At the HSE06+D3(BJ) level, a neutral S-on-Se antisite (site 1 of 5) in Ta2W3S5Se5 (space group Cm) (30-atom cell) shows a DOS near E<sub>F</sub> (about ±0.4 eV) of 0.160 states/eV per atom.